First-principles data

Formula & Space group & Case & Theory & Remark & Result \\
\hline
NbW₂(100) surface & Cmmm & 9.5 Å thick layer & HISS & doubtful: it includes the strain energy of another functional's geometry & E_surf 4.1 J/m² \\
Mn₂CoO₆ & - & two-dimensional structure & r2SCAN+rVV10 & - & ionization potential (IP) 8.4 eV \\
Ga2AlP3 & Cm & neutral P vacancy (site 3 of 6), 36-atom cell & r2SCAN+D3(BJ) & doubtful: the moment doesn't fit the electron count, so bands are partly filled on this k-mesh & calculated maximum bandgap in the neighbourhood of the Fermi energy 1.032 eV; calculated E_LUMO − E_HOMO 0.000 eV \\
BaPbCl4 & P4/mmm & (101) surface, 4.1 Å film & v2-sregTM & - & E_vac − E_CBM 3.7 eV \\
Mg₅MnPt₆ & Immm & - & GGA-PBEsol & - & net magnetization 0.4 μB per atom \\
InAu₂Sb & R-3m & - & PET-MAD-S 1.6 (machine-learned potential) & - & lowest zone-centre optic mode frequency (negative when imaginary) 80.18 cm^-1 \\
CaNi₄Al₈ & C2/m & neutral Al vacancy defect (VAl) (10-fold site), 26-atom supercell, elemental reference states & GGA-PBEsol & - & E_form 2.2 eV \\
Cs3TeO4F & P-43m & neutral Te vacancy, 36-atom cell & HSE06 & - & mean outward displacement of first-shell atoms from the defect site -0.540 Å; largest displacement magnitude among host-lattice atoms 0.540 Å \\
IrNiGe₂Si₂ & R-3m & neutral Si-on-Ir antisite (SiIr), 24-atom supercell, elemental reference states & HSE06 & doubtful: it includes the strain energy of another functional's geometry & E_form 2.4 eV \\
TiMo₂Al₈ & Cm & - & TPSS & - & DOS within ~0.4 eV of EF 0.443 states/eV per atom \\
Hf₄NbN₄ & I4/m & - & MACE-MPA-0 (machine-learned potential) & without LO-TO splitting & ω_max(Γ) 511 cm^-1 \\
Sr₄ZnCdO₆ & C2/m & - & GGA-PBEsol & doubtful & hole effective mass (harmonic mean over directions) 1.572 m_0 \\
InGa₃N₂Sb₂(11-20) surface & R3m & 5.7 Å thick layer & GGA-PBEsol & - & E_vac − E_CBM 4.5 eV \\
C40 TiSi₂(11-20) surface & P6₂22 & 3.9 Å thick layer & HSE06 & doubtful: it includes the strain energy of another functional's geometry & E_surf 1.9 J/m² \\
BiAlTe₃(010) surface & P2₁/m & 8.3 Å thick layer & HSE06 & doubtful: it includes the strain energy of another functional's geometry & E_surf 0.2 J/m² \\
TiMo3Al12 & Cm & Nb substituting for Mo (site 1 of 3), 1 in 6 & r²SCAN & - & cell parameter a 16.51 Å; lattice parameter b 3.634 Å; c-axis length 8.378 Å; avg. dopant–NN distance (11 neighbors) 2.806 Å; atomic volume change ΔΩ/Ω0 0.704 % \\